Simulation summary

Calculations on an ordered monolayer of the carboxylic acid C7H6O2 (R-COOH → RCOO* + ½ H2, R = phenyl) on clean Mo(110) (4.77 molecules per nm², 2 per cell) with BEEF-vdW on rev-vdW-DF2 geometries (remark: not checked against measurements; a carboxylate has bent over, and binds through its carbon too) yield a reaction energy per molecule (from the uncoated surface and the gas, negative if favourable) of -1.98 eV.
Calculations on an ordered monolayer of the phosphonic acid C12H27O3P (R-PO(OH)2 → RPO3H* + H*, R = dodecyl, H* on a surface anion) on pristine m-HfO2(-111) (2.29 molecules per nm², 1 per cell) with rev-vdW-DF2 (remark: not checked against measurements; protons moved, so the layer isn't quite the equation's product) yield a reaction energy per molecule (from the uncoated surface and the gas, negative if favourable) of -4.39 eV and a reaction energy per area (from the uncoated surface and the gas, negative if favourable) of -10.1 eV/nm².
With BEEF-vdW on rev-vdW-DF2 geometries, we obtain for an ordered monolayer of the sulfonic acid C12H26O3S (R-SO3H → RSO3* + ½ H2, R = dodecyl) on unfunctionalized TiN(100) (4.48 molecules per nm², 2 per cell) (remark: not checked against measurements) a reaction energy per molecule (from the uncoated surface and the gas, negative if favourable) of -3.02 eV and a work function of the uncoated surface of 3.14 eV.
With r²SCAN+rVV10 on rev-vdW-DF2 geometries, we obtain for an ordered monolayer of the phosphonic acid C7H9O3P (R-PO(OH)2 → RPO3H* + H*, R = benzyl, H* on a surface anion) on bare wurtzite ZnO(10-10) (2.39 molecules per nm², 2 per cell) (remark: not checked against measurements; protons moved, so the layer isn't quite the equation's product) a reaction energy per molecule (from the uncoated surface and the gas, negative if favourable) of -4.27 eV.
Calculations on an ordered monolayer of the amine C4H11N (R-NH2 → RNH2*, R = butyl) on clean Cu(111) (3.64 molecules per nm², 1 per cell) with optB88-vdW on rev-vdW-DF2 geometries (remark: not checked against measurements) yield a reaction energy per molecule (from the uncoated surface and the gas, negative if favourable) of -1.01 eV.
With BEEF-vdW on rev-vdW-DF2 geometries, we obtain for an ordered monolayer of the aminosilane C10H17NSi (O-H* + R-SiMe2(NMe2) → O-SiMe2R* + HNMe2, R = phenyl) on hydroxylated α-Al2O3(0001), with 15.3 bridging OH per nm² (2.56 molecules per nm², 2 per cell) (remark: not checked against measurements) a reaction energy per molecule (from the uncoated surface and the gas, negative if favourable) of 0.07 eV.
With r²SCAN+rVV10 on rev-vdW-DF2 geometries, we obtain for an ordered monolayer of the phosphonic acid C8H19O3P (R-PO(OH)2 → RPO3H* + ½ H2, R = octyl) on clean Ru(0001) (3.17 molecules per nm², 1 per cell) (remark: not checked against measurements) a reaction energy per molecule (from the uncoated surface and the gas, negative if favourable) of -2.86 eV and a work function of the uncoated surface of 5.17 eV.
Calculations on an ordered monolayer of the amine C10H6F17N (R-NH2 → RNH2*, R = 1H,1H,2H,2H-perfluorodecyl) on bare anatase TiO2(101) (2.58 molecules per nm², 1 per cell) with BEEF-vdW on rev-vdW-DF2 geometries (remark: not checked against measurements) yield a reaction energy per molecule (from the uncoated surface and the gas, negative if favourable) of -1.79 eV.
Calculations on an ordered monolayer of the sulfonic acid C6H6O3S (R-SO3H → RSO3* + H*, R = phenyl, H* on a surface anion) on pristine m-WO3(001) (1.84 molecules per nm², 1 per cell) with r²SCAN+rVV10 on rev-vdW-DF2 geometries (remark: not checked against measurements; protons moved, so the layer isn't quite the equation's product) yield a reaction energy per molecule (from the uncoated surface and the gas, negative if favourable) of -1.56 eV.
Calculations on an ordered monolayer of the amine C8H19N (R-NH2 → RNH2*, R = octyl) on clean W(110) (3.54 molecules per nm², 1 per cell) with r²SCAN+rVV10 on rev-vdW-DF2 geometries (remark: not checked against measurements) yield a reaction energy per molecule (from the uncoated surface and the gas, negative if favourable) of -1.91 eV and a work function of the uncoated surface of 5.02 eV.
With BEEF-vdW on rev-vdW-DF2 geometries, we obtain for an ordered monolayer of the thiol C12H26S (R-SH → RS* + H*, R = dodecyl, H* on a surface anion) on unfunctionalized Cu2O(111) (4.84 molecules per nm², 3 per cell) (remark: not checked against measurements; a non-stoichiometric surface may be more stable; the molecules pull a cation off the surface, and may etch it) a reaction energy per molecule (from the uncoated surface and the gas, negative if favourable) of -2.13 eV.
Calculations on an ordered monolayer of the thiol C4H10S (R-SH → RS* + ½ H2, R = butyl) on clean Ta(110) (4.35 molecules per nm², 1 per cell) with BEEF-vdW on rev-vdW-DF2 geometries (remark: not checked against measurements) yield a reaction energy per molecule (from the uncoated surface and the gas, negative if favourable) of -2.71 eV and a work function of the uncoated surface of 5.01 eV.